Computed values

compound	system	theory	kinetic energy of the AlF centre-of-mass motion normal to the surface after 126.13 fs [eV]	kinetic energy of the AlF centre-of-mass motion normal to the surface after 168.63 fs [eV]	kinetic energy of the AlF centre-of-mass motion normal to the surface after 224.2 fs [eV]	kinetic energy of the AlF centre-of-mass motion normal to the surface after 289.58 fs [eV]	kinetic energy of the AlF centre-of-mass motion normal to the surface after 358.23 fs [eV]
surface obtained by adding 7.3 F atoms per nm² to bare Al(111)	recoil ejection of AlF from the surface, single trajectory, E_recoil = 5.364 eV, whole-group kick of AlF (shared ligands counted) outward along the surface normal, 7 Al-Al + 1 F-Al anchoring bonds, Al depth 4.69 Å below the highest atom, 0.83 nm² cell at 0 K	r2SCAN molecular dynamics	0.50	0.25	0.15	0.13	0.11